Simulation summary

Task: estimate the MS1 result for FeNbAs [#189] (remark: not the ground state; doubtful: it relaxed to a cell whose proportions differ from the given one's by over 8%).
Answer: formation energy from the elements -0.46 eV atom⁻¹

Q: What does SCAN+rVV10 give for Pb$_{3}$MoS$_{6}$Se$_{2}$ [#12] (remark: doubtful: it includes the strain energy of another functional's geometry)?
A: The formation energy from the elements is -0.17 eV atom⁻¹.

Q: What does MS-B86bl give for Pt$_{4}$S$_{6}$SeTe [#156] (remark: doubtful: it includes the strain energy of another functional's geometry)?
A: The formation energy from the elements is -0.24 eV atom⁻¹.

Task: estimate the LDA result for Hg$_{3}$Mg$_{3}$Se$_{4}$Te$_{2}$ [#156].
Answer: formation energy from the elements -0.63 eV atom⁻¹

Q: What does HSE06+D3(BJ) give for Ti$_{2}$ZrSe$_{6}$ [#12] (remark: doubtful: it includes the strain energy of another functional's geometry)?
A: The formation energy from the elements is -1.33 eV atom⁻¹.

Q: What does r²SCAN+rVV10 give for Co4Ta2Si3Ge [Amm2]?
A: The formation energy from the elements is -0.33 eV atom⁻¹.

Q: What does r2SCAN give for PdCs$_{2}$F$_{3}$Cl [#38]?
A: The formation energy from the elements is -2.21 eV atom⁻¹.

Q: What does PBEsol give for MoCu3 [P63/mmc]?
A: The formation energy from the elements is 0.34 eV atom⁻¹.